Simulation summary

When a Ga atom (bonded to 5 O; to 4 O without the defect; 3.60 Å from the defect) at interstitial H (charge -1; as a hydroxyl; nearest metals Zn at 2.4 Å, Zn at 2.5 Å, In at 2.6 Å, Zn at 3.0 Å and Ga at 3.4 Å) in amorphous InGaZnO4 is calculated with LAK on r²SCAN geometries (remark: such values missed their lab check; a learned potential made the glass; metals trap two of the electrons, and in HSE06 such forms are almost never as stable as charge +1; the sign means little, as η is near 1), the ⁷¹Ga C_Q is -11.4 MHz.
We ran HSE06 on r²SCAN geometries on a Ga atom (bonded to 5 O at 1.88 to 1.99 Å) in amorphous Ga2O3 (defect-free, quenched sample 2) (remark: such values missed their lab check; a learned potential made the glass) and found that its ⁷¹Ga C_Q is 7.0 MHz.